Simulation summary

MnRhTe (F-43m)
functional: r2SCAN
bulk modulus: 114 GPa